Crystal  Space group  Case  Theory  Remark  Surface energy [J/m2]  experiment
OsTe2  Pnnm  (010) surface, 6.4 Å film  HSE06 hybrid DFT  doubtful: it includes the strain energy of another functional's geometry  1.2  -
Si2C(100) slab  I-4m2  6.5 Å thin film  non-SCC DFTB (tight binding)  -  1.6  -
MoCo2(001) slab  Cmcm  6.1 Å thin film  DFT (PBEsol)  -  3.0  -
Ni  R-3m  (10-11) surface, 10.5 Å film  HISS  doubtful: it includes the strain energy of another functional's geometry  1.2  Ni (Fm-3m): mean surface energy 2.28 J/m² (crystal-vapor)